Computed values

Crystal  Symmetry  Functional  Remark  Energy of formation [eV per atom]
Mo4MgGeC2  P-6m2  r2SCAN  -  -0.06
InAu₂Al  #123  r2SCAN  -  -0.09
LaSF  P63/mmc  r2SCAN  -  -3.46
Ta₃Fe₃Ni₃AlGa₂  #44  SevenNet-0 (machine-learned potential)  -  -0.40
Zr2PdAl3  R-3m  r2SCAN  -  -0.75
TiSiO₄  #186  MACE-MPA-0 (machine-learned potential)  -  -3.04
LuTiAl₆  #123  PBEsol  -  -0.41
Lu2TaNbO8  P2  WC  doubtful: it includes the strain energy of another functional's geometry  -3.25